First-principles data

OH-terminated α-cristobalite SiO2(101) with 4.9 single Si-OH groups per nm², gain peak (mostly the twist of CH2 bonded to two C) in the infrared difference spectrum (after less before, reacting groups only, field normal to the surface, 20 cm-1 line width) of the step Ru(chd)(CO)3 → Ru(chd)(CO)2* + CO (chd = 1,3-cyclohexadiene), 1.6 nm² surface cell by r2SCAN+rVV10 (remark: such values missed their lab check in r2SCAN+rVV10; the product may have lower forms) => harmonic vibrational wavenumber ν̃ 1206 cm⁻¹